formula	case	functional	remark	result
gallium-doped wurtzite Al$_{0.75}$Sc$_{0.25}$N (8.33% of cation sites)	(0001) film biaxially strained by +2%, one Al$_{32}$Sc$_{12}$Ga$_{4}$N$_{48}$ SQS, P reversal in 48 f.u., lowest path found, path unconstrained	HSE06 on r2SCAN+rVV10 geometries	-	calculated E$_{gap}$ (at the transition state) 3.9 eV
monoclinic (P21/c) ZrO2 with Gd on 3.12% of the cation sites, Ga on 3.12% of the cation sites and compensating vacancies on 1.56% of the O sites	stress-free, one quasi-random Zr30GdGaO63 cell	LDA	not checked against measurements; 4f levels left out	calculated E$_{gap}$ (counting any defect levels) 3.6 eV
(La, F) co-doped rutile TiO$_{2}$ with 1 La replacing Ti and 1 F replacing O in 8 formula units	lowest-energy config. found, stress σ = 0, s.g. P1	HSE06 on r2SCAN+rVV10 geometries	not checked against measurements; the rutile cell is partly reconstructed	calculated E$_{gap}$ 4.3 eV
nitrogen-deficient layered hexagonal AlN (no buckling allowed) with Zn at a cation fraction of 6.25% compensated by vacancies at 2.08% of the nitrogen positions	stress-free, Al$_{45}$Zn$_{3}$N$_{47}$ SQS supercell, one configuration	r2SCAN+rVV10	the same calculation in HSE06 missed its lab check	calculated E$_{gap}$ (counting any defect levels) 1.5 eV
scandium-doped wurtzite GaN (50% of cation sites)	(0001) film, ε$_{xx}$ = ε$_{yy}$ = -1%, single SQS cell (Ga$_{24}$Sc$_{24}$N$_{48}$)	r2SCAN	the same calculation in HSE06 missed its lab check	calculated E$_{gap}$ (counting any defect levels) 3.2 eV
monolayer SnSe$_{2}$ supported by a polar CuInP$_{2}$Se$_{6}$ monolayer	cells: √3×√3 on 1×1, rotation: 30°, strained to fit: polar layer, its dipole: toward SnSe$_{2}$, its contact side: with Cu	rev-vdW-DF2	not checked against measurements	calculated E$_{gap}$ 0.6 eV
perovskite SrTiO$_{3}$ supercell of 4 formula units with 1 Sr replaced by Bi and another 1 by Li	unstressed, most stable arrangement identified, Pm space group	DD-PBE0 on r2SCAN+rVV10 geometries	not checked against measurements	calculated E$_{gap}$ 3.9 eV
wurtzite AlN with Zn on 33.3% of the cation sites and V on 16.7% of the cation sites	stress-free, one quasi-random Al24Zn16V8N48 cell, uniform polarization reversal through the layered hexagonal structure	HSE06 on r2SCAN+rVV10 geometries	-	calculated E$_{gap}$ (at the transition state) 1.2 eV
O-deficient, Y-doped monoclinic ZrO$_{2}$ (P21/c), 6.25% of cation sites holding Y and 1.56% of O sites empty for charge neutrality	epitaxially strained to the (001) plane of the polar phase at +1% biaxial strain, in its own lowest-energy orientation, single Zr$_{30}$Y$_{2}$O$_{63}$ SQS	HSE06 on r2SCAN+rVV10 geometries	not checked against measurements	calculated E$_{gap}$ (counting any defect levels) 5.2 eV
indium-doped wurtzite Al$_{0.75}$Sc$_{0.25}$N (12.5% of cation sites)	stress-free, Al$_{30}$Sc$_{12}$In$_{6}$N$_{48}$ SQS supercell, one configuration	HSE06 on r2SCAN+rVV10 geometries	this method missed its lab check	calculated E$_{gap}$ (counting any defect levels) 4.2 eV
a 3-layer stack of WSi2N4 in AbBcBbA BaAcAaB AbBcBbA stacking	sites lettered from the bottom, anions in capitals	HSE06 on r2SCAN+rVV10 geometries	not checked against measurements	calculated E$_{gap}$ 2.7 eV
aluminum-doped HfO$_{2}$ in the polar Pca2_1 phase, Al on 6.25% of cation sites with compensating V_O on 1.56% of O sites	epitaxially strained to the (111) plane of the polar phase at 0% biaxial strain, in its own lowest-energy orientation, single Hf$_{30}$Al$_{2}$O$_{63}$ SQS	HSE06 on r2SCAN+rVV10 geometries	not checked against measurements	calculated E$_{gap}$ (counting any defect levels) 5.4 eV